Computed values

1. LuBr3 [P6_3/mmc]: HSE06+D3 atomic volume 35.2 Å^3/atom